Computed values

With transition-state theory on r2SCAN+rVV10 (no better than guessing on published processes), we obtain for the initial uptake of MoO2Cl2 after the inhibitor (dimethylamino)trimethylsilane (100 Pa; a full layer wherever it stays) on bare Mo(110) versus 4H-SiC(0001), with one H on each top Si atom (partial pressure of the precursor: 10 Pa) (remark: this method missed its lab check on sticking probabilities; first steps on ideal surfaces, not a film's selectivity; the limits are for a further step that takes 1 s or no time; this approach missed its lab check on selectivity; uptake on Mo(110) may be too high) a lower limit of log10 of the uptake rate on Mo(110) over that on H-terminated SiC (400 °C) of 11.3, a lower limit of log10 of the uptake rate on Mo(110) over that on H-terminated SiC (550 °C) of 10.1, a upper limit of log10 of the uptake rate on Mo(110) over that on H-terminated SiC (400 °C) of 12.4 and a upper limit of log10 of the uptake rate on Mo(110) over that on H-terminated SiC (550 °C) of 13.2.